HSE06 predicts that ScTiN (Pnma) (remark: doubtful: it includes the strain energy of another functional's geometry) has a formation energy of -1.3 eV/atom.
PET-MAD-S 1.6 (machine-learned potential) gives Sn-site Pb (Pb_Sn) (next to 6 Nb and 6 Sn) in TiNbCSn (P-6m2) (1 in 8) a substitution energy of 0.6 eV.